First-principles data

At the r²SCAN level, Al4In3MgN12SbSnZn2 in P1, #1 shows a net moment of 0.00 μB per atom.
According to r²SCAN, F6RbW in R-3, #148 (remark: the magnetic order is undecided) has a net moment of 0.12 μB per atom.